Simulation summary

compound	symmetry	theory	average distance d_avg from Hf to the 14 nearest atoms [angstrom]	average distance d_avg from Zr to the 14 nearest atoms [angstrom]
Hf₃ZrTa₄Nb₄	No. 8	r²SCAN	3.108	3.122